Calculated properties

Task: estimate the DFT (PBE) result for orthorhombic Sr2Ca2SiGe (space group Pmn21) (remark: doubtful: it includes the strain energy of another functional's geometry).
Answer: formation energy from the elements -0.5 eV/atom

Q: What does DFT (PBE) give for monoclinic Al2InGa2P3As2 (space group Cm)?
A: The effective mass of electrons is 0.09 m_0.

Q: What does DFT (PBE) give for monoclinic In2Al2SbPAs2 (space group Pm)?
A: The vL (polycrystal) is 4.615 km/s, the polycrystalline transverse sound velocity is 2.609 km/s and the θD from the mean sound velocity is 287.7 K.

Task: estimate the DFT-LDA result for the β-Si3N4 (0001) surface (4.4 Å film) (remark: doubtful: it includes the strain energy of another functional's geometry).
Answer: surface energy 3.2 J/m^2
When Si3N4 (phase not stated) is measured, the mean surface energy is 1.8 J/m² (powder, clean, not oxidised).

Task: estimate the DFT (PBEsol) result for the monoclinic NaLiSb2Se4 (010) surface (space group Cm) (14.3 Å film).
Answer: ionization potential (IP) 4.8 eV

Q: What does r2SCAN meta-GGA give for monoclinic ScGa2Al3N6 (space group Cm) (remark: doubtful: it includes the strain energy of another functional's geometry)?
A: The formation energy from the elements is -1.3 eV/atom.

Q: What does TPSS give for Ge substituting for Si (Ge_Si) in C40 VSi2 (space group P6222) (16.7% Ge)?
A: The density of states N(E) averaged over approximately EF ± 0.4 eV is 0.465 states/eV per atom.

Task: estimate the DFT (PBEsol) result for orthorhombic SnSi2O6 (space group C222).
Answer: lattice parameter a 5.213 Å, cell parameter along the b axis 9.537 Å, c-axis lattice parameter 5.867 Å, D_calc 3.084 g/cm³, avg. NN distance rNN 1.652 Å and average distance from Sn to its 4 nearest neighbors 1.927 Å

Task: estimate the optB88-vdW result for KMo3Se3 (space group P63/m).
Answer: calculated HOMO-LUMO gap 0.000 eV

Task: estimate the SevenNet-0+D3(BJ) (machine-learned potential) result for a free-standing 2D crystal of berndtite (SnS2) (space group P-3m1) (1 layer).
Answer: formation energy from the elements -0.5 eV/atom

Task: estimate the HSE03 result for Sn substituting for Sb (Sn_Sb) in a sheet of BiSbTe3 (1 in 4) (remark: doubtful).
Answer: work function φ 5.0 eV

Q: What does r2SCAN meta-GGA give for the (10-10) surface of hcp Sr (space group P63/mmc) (7.2 Å film)?
A: The surface energy is 0.4 J/m^2.

Task: estimate the r2SCAN+SOC result for the rhombohedral HfZr4Se10 (0001) surface (space group R-3m) (15.0 Å film).
Answer: density of states N(E) averaged over approximately EF ± 0.2 eV 0.165 states/eV per atom

Task: estimate the PBE+D3(BJ) result for S substituting for Br (S_Br) (1-fold site) in monoclinic TiBr4 (space group C2/c) (6.25% S).
Answer: total magnetization of the cell 1 μ_B and largest local magnetic moment (spin contribution) 0.372 μ_B

Task: estimate the HSE06@PBE result for the wurtzite MgSe (11-20) surface (10.5 Å film).
Answer: ionization potential (IP) 6.8 eV

Task: estimate the PW91 result for Mn substituting for Ru (Mn_Ru) in rhombohedral Ru2CoNiAl4 (space group R-3m) (1 in 8).
Answer: density of states N(E) averaged over approximately EF ± 0.4 eV 0.329 states/eV per atom, total magnetization of the cell 0.000 μ_B and largest local magnetic moment (spin contribution) 0.000 μ_B